When Pb substituting for Si (4-fold site) in Sr2MgPd4Si3 (P-4m2) (1 in 12) is calculated with optB88-vdW (remark: doubtful: it includes the strain energy of another functional's geometry), the substitution energy is 0.32 eV.
We ran DFT-r2SCAN on neutral v_Ag in BeAgVO4 (I-4) (35-atom cell) and found that its mean outward shift of the defect site's first shell of neighbours is 0.146 Å and its largest shift of a host atom is 0.174 Å.
When a neutral Li interstitial in Ni4ZnO8 (R-3m) (26-atom cell) is calculated with DFT-HSE06 (remark: not the ground state), the net spin moment of the cell is 5 μB and the largest spin moment on one atom is 1.714 μB.
When W4Mn (I4/m) is calculated with DFT-r2SCAN, the calculated band gap is 0.00 eV.